Computed values

* Mg/Ti co-doped zinc-blende GaN (25% Mg and 25% Ti, as fractions of cation sites), stress-free, one quasi-random Ga24Mg12Ti12N48 cell: r²SCAN+rVV10 effective coordination number of Ga 3.9, mean bond length of Ga 1.952 Å, effective coordination number of Ti 3.9, mean bond length of Ti 1.922 Å, effective coordination number of Mg 3.9, mean bond length of Mg 2.056 Å